DFT results

[rev-vdW-DF2] OH-terminated amorphous SiO₂ (4.1 OH nm⁻²), band of the Hf-N stretch of N bonded to two C and Hf (mixed with the skeletal bend at N bonded to two C and Hf; the lower in wavenumber of 2 such; one mode per cell) at the reacting site before the step O-H* + O-Hf(C5H5)(NMe2)2* → (O)2Hf(C5H5)(NMe2)* + HNMe2 (earlier: HfCp(NMe2)3 binds at O-H and loses NMe2 as HNMe2), cell area 1.5 nm² (remark: such values missed their lab check in r2SCAN+rVV10; one small patch, and a learned potential made the glass): harmonic wavenumber = 491 cm-1
[PBEsol on HSE06 geometries] HfZrO₄ in No. 7, missing Zr atom, polar orthorhombic phase, Hf and Zr in alternate (001) planes, charge -1, spin 1/2, about C1 symmetry, nucleus: O with 1 O at 1.32 Å and 1 Hf at 2.39 Å, part of the defect and with the most spin (remark: the state is in doubt): isotropic ¹⁷O hyperfine coupling a = -25.6 MHz, axial ¹⁷O hyperfine coupling b (A∥ = a + 2b) = -89.4 MHz, quadrupole coupling eQVzz/h of ¹⁷O = 15.2 MHz, net spin on the atom (in its Voronoi cell) = 0.535 electrons
[DFT (PBEsol)] Ni₂Si in No. 62, missing Si atom (remark: the same calculation in r2SCAN missed its lab check on diffusion in compounds): migration barrier (along b) = 1.98 eV, activation energy of diffusion, formation plus migration (along b, stoichiometric crystal at 300 °C) = 3.12 eV
[rev-vdW-DF2] CH₂NH* dissociation to CH₂N* + H* at the (111) surface of molybdenum (remark: not checked against measurements): reaction energy (each species adsorbed separately) = -0.34 eV
[DD-PBE0] N_O in amorphous In-Ga-Zn-O (In:Ga:Zn = 2:1:1), parent site O, CN = 3: Ga (1.87 Å), In (2.05 Å), In (2.14 Å) (remark: a learned potential made the glass; not checked against measurements, and a related check on crystals missed; a single hole may be bound too weakly; one site in one model): effective correlation energy U = 1.00 eV
[DFT (r2SCAN)] InAs in No. 216, Si substituting for As at the (110) antiphase boundary, after a lateral shift from the ideal structure, charge state -1: Bader charge of Si (on the site nearest the fault plane) = 0.01 e, distance from Si to its nearest atom (on the site nearest the fault plane) = 2.387 Å, Bader charge of Si (far from the fault) = -0.43 e, distance from Si to its nearest atom (far from the fault) = 2.558 Å
[harmonic transition-state theory on r2SCAN+rVV10//rev-vdW-DF2] the reaction Ti(Cp)* → Ti(cyclo[CCHCHCHCH])* + H* on Al-terminated γ-TiAl(110) (remark: the same calculation in rev-vdW-DF2 missed its lab check on barriers; the energy of spin polarization is rev-vdW-DF2's; the slab's lower magnetic state isn't used): log10 of the forward rate constant in s⁻¹ (200 °C) = -4.9, log10 of the forward rate constant in s⁻¹ (300 °C) = -1.9, log10 of the forward rate constant in s⁻¹ (400 °C) = 0.3
[DFT (PBEsol)] rock salt GaN with In on 16.7% of the cation sites, stress-free, one quasi-random Ga40In8N48 cell (remark: not checked against measurements): lattice constant a = 4.328 Å
[B2GP-PLYP-D3(BJ)//ωB97X-D3(BJ)] dissociative electron attachment to gas-phase NiClBr yielding Cl⁻ and NiBr (remark: not checked against measurements): thermochemical threshold energy at 0 K = -0.33 eV
[DD-PBE0 on HSE06 geometries] baddeleyite-type HfO₂, Ru interstitial defect, charge +1, spin 1/2, about Ci symmetry, nucleus: Hf with 7 O at 2.04 to 2.24 Å, 7.03 Å from the atom with the most spin, mean of 2 alike (remark: hardly checked against measurements for such a metal; the isotropic part lacks core polarization): isotropic ¹⁷⁷Hf hyperfine coupling a = 1.41 MHz, axial ¹⁷⁷Hf hyperfine coupling b (A∥ = a + 2b) = 0.06 MHz
[r2SCAN with HSE06 band edges] diamond cubic Si in No. 227, N interstitial defect (remark: a lower state may be missing): zero phonon line (electron capture at charge +1) = 0.64 eV
[ωB97X-D3(BJ)] gaseous GeCl3I⁻, doublet, anion of: trichloroiodogermane: highest Hirshfeld spin population on one Cl atom = 0.17, Hirshfeld spin population on the I atom = 0.39
[r2SCAN+rVV10] β-phase Si₃N₄(0001) with surface group densities of 6.0 nm⁻² (NH₂) and 6.0 nm⁻² (NH), reaction N-H* + SiMe3(NHSiMe3) → N-SiMe3* + SiMe3(NH2) (first ligand exchange), 1.50 nm² surface cell: length of the new Si-N bond in the product = 1.72 Å
[optB88-vdW//r2SCAN+rVV10] bare Ru(0001), reaction SiMe3(NEt2) → C7H18NSi* + H* (by C-H scission; SiMe3(NEt2) = (diethylamino)trimethylsilane), 1.01 nm² cell (remark: r2SCAN+rVV10 missed its lab check on barriers): activation barrier (from the adsorbed state) = 0.56 eV, transition-state energy (relative to the separated reactants) = -0.49 eV
[a mean-field microkinetic model on optB88-vdW//rev-vdW-DF2 (worse than guessing on published processes)] thermal ALD of Rh on Rh(111) from [RhCl(CO)2]2, then HCOOH, doses: 10 Pa for 2 s then 100 Pa for 10 s, with 5 s purges (remark: this model missed its lab check; the model has no sink for the precursor's carbon, so any that stays limits growth): lowest temperature of the ALD window (scanned from 50 to 400 °C) = 150 °C
[ωB97X-D3(BJ)] gaseous Ga(OSiH3), name: (siloxo)gallium: zero-point energy = 0.781 eV, highest harmonic wavenumber = 2234 cm-1
[HISS] interstitial H near the Si(001)/Si₃N₄ interface, host a-Si₃N₄, depth from interface 2: 1.3 Å, bonded neighbors: 1 N at q = +1, 1 Si at q = -1 (remark: one site in one model; shallow levels aren't counted): stable charge across the gap of Si = 1 e
[r2SCAN-D4//ωB97X-D3(BJ)] gaseous GaF3(CO), name: carbonyltrifluorogallium (remark: not checked against measurements): vertical ionization energy = 13.00 eV, vertical electron affinity = 0.47 eV, adiabatic electron affinity = 1.99 eV, anion vertical detachment energy = 3.13 eV
[DFT (PBEsol)] lattice diffusion of Re in fcc Ir (remark: the same calculation in r2SCAN missed its lab check; not relaxed in its magnetic state): activation energy including any defect formation = 5.46 eV
[ωB97M-V without VV10//ωB97X-D3(BJ)] gaseous WHF4, name: tetrafluorohydridotungsten (remark: not checked against measurements): mean static electronic polarizability = 6.30 Å³
[DFT (r2SCAN)] am-InGaZnO₄, O atom (bonded to 2 Ga and 2 Zn; 3.72 Å from the defect) at interstitial H (charge -1; as H on metal; nearest metals In at 1.9 Å, Ga at 2.0 Å, Zn at 2.6 Å, Ga at 3.1 Å and Zn at 3.4 Å) (remark: not checked against measurements; a learned potential made the glass; usually not the lowest form at this charge; without the cell's charged background, about 0.2 eV higher per unit of positive charge; with the core hole its sign may differ): initial-state O 1s binding-energy shift (relative to its element's mean in the defect-free film) = 0.34 eV, initial-state O 1s binding-energy shift (relative to the same atom without the defect) = 0.34 eV
[r2SCAN+rVV10//rev-vdW-DF2] the reaction CHNH* → HCN* + H* on Sc/Si-terminated ScSi(010) (axes c < a < b) (remark: not checked against measurements): reaction energy (each species adsorbed separately) = 0.05 eV
[CCSD(T)//ωB97X-D3(BJ)] gas-phase dissociative ionization e⁻ + SiMe3(NCO) → SiMe3 + NCO⁺ + 2 e⁻ (remark: not checked against measurements): thermochemical threshold energy at 0 K = 17.07 eV
[LDA on r2SCAN+rVV10 geometries] a free-standing (100) film of 3 cation layers cut from polar orthorhombic (Pca21) ZrO2, polar axis c, bare (remark: not checked against measurements): energy of the crystal that it was cut from relative to the bulk monoclinic (P21/c) phase = 40.1 meV per cation
[DD-RSH-CAM] cubic Y₂O₃, Si at the O position: zero phonon line (hole capture at charge +4) = 3.63 eV, relaxation energy (hole capture at charge +4) = 3.22 eV
[CCSD(T)//ωB97X-D3(BJ)] process AuI₂(g) + e⁻ → AuI(g) + I⁺(g) + 2e⁻ (remark: not checked against measurements): thermochemical threshold energy at 0 K = 12.02 eV
[r2SCAN+rVV10] a-SiCN:H with 39 at.% H (modeled as Si₃₆N₂₂C₂₈H₅₄), reaction Si-H + HBr → Si-Br + H2 of one molecule with one Si-H bond, at one 1.5 Å bond picked as typical, with the attacked Si bonded to 1 H, 1 N and 2 C, and the leaving H to 1 Si, with the molecule beside it, before it reacts (remark: the glass is a bond-switching model): distance from the attacked Si to the leaving H = 1.50 Å, distance from the attacked Si to the molecule's Br = 4.76 Å, distance from the molecule's Br to the transferred H = 1.46 Å, distance from the leaving H to the transferred H = 2.74 Å
[scalar-relativistic LDA] free pair of neutral magnesium and tantalum atoms, state: lowest found, energy reference: free atoms (remark: not checked against measurements): interaction energy (0.6 Å apart) = 686.1 eV, interaction energy (0.7 Å apart) = 396.0 eV, interaction energy (0.8 Å apart) = 244.4 eV
[ωB97M-V//ωB97X-D3(BJ)] gaseous TaCl2Br2⁻, anion of: dibromodichlorotantalum: ground-state spin multiplicity = 3
[HSE06-D3(BJ)//r2SCAN+rVV10] unmodified α-Al₂O₃(0001) surface, etch step NF3(g) → F (on 1 Al) + NF2 (on 1 O) (NF3 breaking its N-F bond), 1.37 nm² surface cell (remark: not checked against measurements; a lower path may exist): activation barrier (from the adsorbed state) = 0.40 eV, transition-state energy (relative to the separated reactants) = -0.16 eV, reverse barrier = 1.69 eV, overall barrier (largest rise from any state to a later one) = 0.45 eV
[rev-vdW-DF2] MoF on Si-terminated hexagonal MoSi₂(101̄1) (remark: this method missed its lab check): formation energy (against Mo(s), HF(g) and H2(g)) = -0.80 eV
[optB88-vdW//rev-vdW-DF2] the reaction CH2NH* → CH2N* + H* on Si-terminated TiSi(210) (axes b < c < a) (remark: the same calculation in rev-vdW-DF2 missed its lab check): activation barrier from the adsorbed reactant = 0.79 eV, energy of the transition state relative to the gas-phase reactant = -0.81 eV